Simulation summary

When the calcium indium tin hydride CaInSnH in P3m1 is calculated with PET-MAD-S 1.6 (machine-learned potential), the stiffness matrix element C44 is 21.38 GPa, the ν_VRH is 0.300, the longitudinal sound speed in the polycrystalline material is 3.560 km/s, the transverse sound velocity v_t of the polycrystalline aggregate is 1.903 km/s and the θ_D^el is 222.7 K. We ran PET-MAD-S 1.6 (machine-learned potential) on RaSnCl6 in R-3 and found that its stiffness matrix element C44 is 12.49 GPa, its maximum zone-centre vibrational frequency of the computational cell is 288.5 1/cm, its ν_VRH is 0.272, its longitudinal sound speed in the polycrystalline material is 2.859 km/s, its transverse sound velocity v_t of the polycrystalline aggregate is 1.601 km/s and its θ_D^el is 175.3 K. We ran PET-OMAD-S (machine-learned potential) on CaCu2Zn3 in P6/mmm and found that its stiffness matrix element C44 is 49.78 GPa, its ν_VRH is 0.275, its longitudinal sound speed in the polycrystalline material is 4.741 km/s, its transverse sound velocity v_t of the polycrystalline aggregate is 2.643 km/s and its θ_D^el is 350.2 K. When the zinc tungsten fluoride ZnWF₆ in P312 is calculated with LDA, the stiffness matrix element C44 is 45.06 GPa, the ν_VRH is 0.345, the longitudinal sound speed in the polycrystalline material is 4.132 km/s, the transverse sound velocity v_t of the polycrystalline aggregate is 2.009 km/s and the θ_D^el is 296.6 K.